Compound	Space group	Theory	Remark	ΔE relative to R3c [meV atom⁻¹]
LiNbO3	C2/m	PW91	doubtful: it includes the strain energy of another functional's geometry	41.96
LiTaO3	P4/mbm	DFT (r2SCAN)	-	109.0